Simulation summary

Ca2Si3O8 (No. 12)
functional: hybrid DFT (HSE06)
distance from calcium to the closest atom in its first coordination shell: 2.244 Å
maximum distance from Ca to its first-shell neighbors: 2.462 Å